Calculated properties

[B3LYP-D4/C-PCM with 12 explicit outer waters] [WO(OH)2(H2O)3]⁺ in aqueous solution, octahedral, doublet: average tungsten–oxo bond length = 1.728 angstrom, W–O(H) bond length (avg.) = 1.953 angstrom, average W–O distance to the coordinated water molecules = 2.189 angstrom, avg. no. of H-bonds donated to outer H₂O = 7.7, average number of H-bonds accepted from outer-shell waters = 2.7
[B3LYP-D4/C-PCM with 12 explicit outer waters] aqueous [WO3(OH)]⁻, tetrahedral, singlet: average tungsten–oxo bond length = 1.770 angstrom, W–O(H) bond length (avg.) = 1.885 angstrom, avg. no. of H-bonds donated to outer H₂O = 1, average number of H-bonds accepted from outer-shell waters = 6.5